{"formula": "reaction C2* → 2 C* on Si-terminated HfSi(210) (axes b < c < a)", "xc": "r2SCAN+rVV10//rev-vdW-DF2", "remark": "the same calculation in rev-vdW-DF2 missed its lab check; the saddle has no imaginary mode on a rigid slab; the surface itself rearranges", "activation barrier relative to the adsorbed reactant [eV]": 1.93}
{"formula": "elementary step SiCl2CH2CHCH2* + * → SiClCH2CHCH2* + Cl* on CoSi2(111) with Si termination", "xc": "optB88-vdW//rev-vdW-DF2", "remark": "the same calculation in rev-vdW-DF2 missed its lab check", "activation barrier relative to the adsorbed reactant [eV]": 0.40}
{"formula": "cleavage of the Al–CH3CH(CH2)CH3 bond in Al(CH3CH(CH2)CH3)(acac)* to form Al(acac)* and CH3CH(CH2)CH3* on Al/Ni-terminated NiAl(110)", "case": "acac: acetylacetonate", "xc": "RPBE//rev-vdW-DF2", "activation barrier relative to the adsorbed reactant [eV]": 0.68}
{"formula": "*Al(CH3)3Br → *Al(CH3)3 + *Br over Mo(110)", "xc": "RPBE//rev-vdW-DF2", "remark": "an adsorbate has partly split; a pose with a barely broken bond is lower; the path may rise further; only an estimate, as no saddle converged; further bonds break past the saddle", "activation barrier relative to the adsorbed reactant [eV]": 0.07}
{"formula": "reaction Rh(acac)(cod)* → Rh(CH3C(O)CHC(CH2)O)(cod)* + H* on Rh(111) precovered with 10.2 Si per nm²", "case": "1.57 nm² cell, acac: acetylacetonate, cod: 1,5-cyclooctadiene", "xc": "RPBE//rev-vdW-DF2", "remark": "a bond is so stretched that an adsorbate may be little more than its pieces; an adsorbed state may be short-lived; the barrier may be far too high, as the path may not begin at the reactant's lowest pose; only an estimate, as no saddle converged", "activation barrier relative to the adsorbed reactant [eV]": 1.43}
{"formula": "the reaction Mo(NH3)F4* → MoF4* + NH3* on Mo/N-terminated β-Mo2N(001)", "xc": "RPBE//rev-vdW-DF2", "remark": "the barrier may be too low, as DFT didn't follow the whole path", "activation barrier relative to the adsorbed reactant [eV]": 1.00}
{"formula": "the reaction AlH2(CH3)* → AlH2* + CH3* on Al/Ir-terminated IrAl(110)", "xc": "rev-vdW-DF2", "remark": "this method missed its lab check; a bond is so stretched that an adsorbate may be little more than its pieces; the barrier may be far too high, as the path may not begin at the reactant's lowest pose", "activation barrier relative to the adsorbed reactant [eV]": 1.40}
{"formula": "the reaction cyclo[CH2CH2CH2CH2CH]* → cyclo[CH2CH2CH2CHCH]* + H* on Al-terminated RuAl(100)", "xc": "optB88-vdW//rev-vdW-DF2", "remark": "the same calculation in rev-vdW-DF2 missed its lab check", "activation barrier relative to the adsorbed reactant [eV]": 1.04}
{"formula": "the reaction AlH(CH3)2Cl* → AlH(CH3)Cl* + CH3* on Al-terminated Al3Ti(110)", "xc": "optB88-vdW//rev-vdW-DF2", "remark": "the same calculation in rev-vdW-DF2 missed its lab check; the saddle is mainly another motion than the bond's breaking", "activation barrier relative to the adsorbed reactant [eV]": 0.30}
{"formula": "dissociation of adsorbed CH3CH2CH2CH3 into CH3CH2CH2CH2* and H* on Si-terminated t-WSi2(112) (tetragonal)", "xc": "optB88-vdW//rev-vdW-DF2", "remark": "the same calculation in rev-vdW-DF2 missed its lab check", "activation barrier relative to the adsorbed reactant [eV]": 1.44, "TS energy vs. gas-phase reactant [eV]": 0.95}
{"formula": "CHCHO* dissociation into HCO* and CH* on Pt(111)", "xc": "rev-vdW-DF2", "remark": "this method missed its lab check", "activation barrier relative to the adsorbed reactant [eV]": 0.82}
{"formula": "C2H4(ads) → 2 CH2(ads) on NbSi2(10-12) with Si termination", "xc": "optB88-vdW//rev-vdW-DF2", "remark": "the same calculation in rev-vdW-DF2 missed its lab check", "activation barrier relative to the adsorbed reactant [eV]": 1.01, "TS energy vs. gas-phase reactant [eV]": -0.10}
{"formula": "decomposition of adsorbed CoO(acac) to adsorbed Co(acac) and an adsorbed O atom on Co(0001)", "case": "acac: acetylacetonate", "xc": "optB88-vdW//rev-vdW-DF2", "remark": "the same calculation in rev-vdW-DF2 missed its lab check; the saddle has no imaginary mode on a rigid slab", "activation barrier relative to the adsorbed reactant [eV]": 0.42}
{"formula": "CH3CH(CH2)NCH* → CH3CH(CH)NCH* + H* on Al/Co-terminated CoAl(110)", "xc": "rev-vdW-DF2", "remark": "this method missed its lab check", "activation barrier relative to the adsorbed reactant [eV]": 0.60}
{"formula": "surface reaction Ti(CH3)I3(a) → TiI3(a) + CH3(a) over Al-terminated TiAl(110) (γ phase)", "xc": "RPBE//rev-vdW-DF2", "remark": "may include the slab's own magnetism", "activation barrier relative to the adsorbed reactant [eV]": 0.44}
{"formula": "Ni(NO)(a) → Ni(a) + NO(a) on the (111) face of NiSi exposing both Ni and Si", "xc": "r2SCAN+rVV10//rev-vdW-DF2", "remark": "the same calculation in rev-vdW-DF2 missed its lab check; the surface itself rearranges", "activation barrier relative to the adsorbed reactant [eV]": 0.40}
{"formula": "reaction Ru(cyclo[C(CHCH3)CHCHCHCH])(EtCp)* → Ru(EtCp)* + cyclo[C(CHCH3)CHCHCHCH]* on Ru(0001)", "xc": "rev-vdW-DF2", "remark": "this method missed its lab check", "activation barrier relative to the adsorbed reactant [eV]": 0.10}
{"formula": "reaction Ti(CH3CH(CH3)OH)(CH3CH(CH3)O)2(NH2)* → Ti(CH3CH(CH3)O)2(NH2)* + CH3CH(CH3)OH* on N/Ti-terminated TiN(100)", "xc": "r2SCAN+rVV10//rev-vdW-DF2", "remark": "the same calculation in rev-vdW-DF2 missed its lab check", "activation barrier relative to the adsorbed reactant [eV]": 0.63}
{"formula": "loss of one I atom from adsorbed SiFI3 to the surface, forming SiFI2* and I*, on Si-terminated TiSi2 (C54) (111)", "xc": "r2SCAN+rVV10//rev-vdW-DF2", "remark": "the same calculation in rev-vdW-DF2 missed its lab check", "activation barrier relative to the adsorbed reactant [eV]": 0.20, "TS energy vs. gas-phase reactant [eV]": -0.43}
{"formula": "the reaction Ir(CH2CHCH2)(CH2CCH2)* → Ir(CH2CHCH2)* + CH2CCH2* on Si-terminated IrSi(011) (axes b < a < c)", "xc": "RPBE//rev-vdW-DF2", "activation barrier relative to the adsorbed reactant [eV]": 0.77}
{"formula": "δ-Ni2Si(100) (axes b < a < c), Ni-terminated: cyclo[CH2CH2CH2CH2CH]* → cyclo[CH2CH2CH2CHCH]* + H*", "xc": "optB88-vdW//rev-vdW-DF2", "remark": "the same calculation in rev-vdW-DF2 missed its lab check", "activation barrier relative to the adsorbed reactant [eV]": 0.10}
{"formula": "the reaction Rh(acac)2* → Rh(acac)* + acac* on Si-terminated MnP-type RhSi(011) (axes b < a < c)", "case": "acac: acetylacetonate", "xc": "optB88-vdW//rev-vdW-DF2", "remark": "the same calculation in rev-vdW-DF2 missed its lab check", "activation barrier relative to the adsorbed reactant [eV]": 0.43}
{"formula": "the reaction cyclo[C(CH2CH3)(SiI2)CHCHCHCH]* → (EtCp)* + SiI2* on Ru/Si-terminated CsCl-type RuSi(110)", "xc": "rev-vdW-DF2", "remark": "this method missed its lab check", "activation barrier relative to the adsorbed reactant [eV]": 1.09}
{"formula": "SiClI* ⟶ SiI* + Cl* at the Si-terminated (011) facet of PtSi (lattice constants b < a < c)", "xc": "rev-vdW-DF2", "remark": "this method missed its lab check", "activation barrier relative to the adsorbed reactant [eV]": 0.36}
{"formula": "*BHF2 → *BF2 + *H over W(110)", "xc": "RPBE//rev-vdW-DF2", "activation barrier relative to the adsorbed reactant [eV]": 0.16, "TS energy vs. gas-phase reactant [eV]": -0.44}
{"formula": "the reaction Rh(acac)(CO)* → Rh(CO)* + acac* on Al/Rh-terminated RhAl(110)", "case": "acac: acetylacetonate", "xc": "rev-vdW-DF2", "remark": "this method missed its lab check", "activation barrier relative to the adsorbed reactant [eV]": 0.74}
{"formula": "dissociation of MoO2Cl* into MoOCl* and O* on Si-terminated hexagonal MoSi2(10-11)", "xc": "r2SCAN+rVV10//rev-vdW-DF2", "remark": "the same calculation in rev-vdW-DF2 missed its lab check; only an estimate, as no saddle converged", "activation barrier relative to the adsorbed reactant [eV]": 0.65}
{"formula": "the reaction Sc(C2H5)Cp2* → Sc(C2H4)Cp2* + H* on Al/Sc-terminated Al3Sc(111)", "xc": "rev-vdW-DF2", "remark": "this method missed its lab check", "activation barrier relative to the adsorbed reactant [eV]": 0.92}
{"formula": "reaction Ta((CH3)3CN)(CH3NCH2)(N(CH3)2)2* → Ta((CH3)3CN)(N(CH3)2)2* + CH3NCH2* on Al-terminated Al3Ta(110)", "xc": "optB88-vdW//rev-vdW-DF2", "remark": "the same calculation in rev-vdW-DF2 missed its lab check; the saddle has no imaginary mode on a rigid slab", "activation barrier relative to the adsorbed reactant [eV]": 1.12}
{"formula": "the reaction CH3N(CH3)CH2CHCH2* → N(CH3)2* + CH2CHCH2* on Al-terminated θ-CuAl2(001)", "xc": "RPBE//rev-vdW-DF2", "activation barrier relative to the adsorbed reactant [eV]": 0.81, "TS energy vs. gas-phase reactant [eV]": 0.05}
{"formula": "the reaction CH2CC* → CHCC* + H* on Si-terminated Mo5Si3(110)", "xc": "optB88-vdW//rev-vdW-DF2", "remark": "the same calculation in rev-vdW-DF2 missed its lab check", "activation barrier relative to the adsorbed reactant [eV]": 1.10}